LDA gives the (110) cubic BAs surface (F4̄3m, No. 216) (5.1 Å film) (remark: doubtful: it includes the strain energy of another functional's geometry) a surface energy σ of 1.87 J/m2.
GGA-PBEsol gives the (112̄0) CeNiAs surface (P6₃/mmc, No. 194) (8.1 Å film) a surface energy σ of 1.57 J/m2.
GGA-PBEsol gives Mg₂ZnO₃ (I4/mmm, No. 139) a length of lattice vector a of 2.997 Å, a lattice parameter c of 12.68 Å, a mass density of 4.721 g cm⁻³, a mean nearest-neighbour distance of 2.107 Å and a minimum distance between any two atoms of 2.098 Å.
GGA-PBEsol gives a neutral Sn-on-Ge antisite (site 1 of 3) in SnGe3Si2N8 (Pm) (42-atom cell, from the pure elements) an E_f of 0.82 eV.
rev-vdW-DF2 predicts that a two-dimensional (2D) nanosheet of GeBiSbSe₄ (R3m, No. 160) (1 layer) (remark: doubtful: the gap is so narrow that the bands may be crossed or inverted) has a calculated lowest direct band-gap energy E_dir of 0.427 eV.
LDA predicts that CdMgGa₄O₈ (F4̄3m, No. 216) has a cell volume per atom of 10.7 Å³/atom.
GGA-PBEsol gives the (010) AgS surface (C2/c, No. 15) (8.5 Å film) a mean nearest-neighbour distance of 2.470 Å, a slab thickness between the outermost nuclei of 5.556 Å and a minimum distance between any two atoms of 2.458 Å.
PW91 predicts that the (100) TaMn surface (Cmmm, No. 65) (11.1 Å film) (remark: doubtful) has a vacuum work function of 3.06 eV.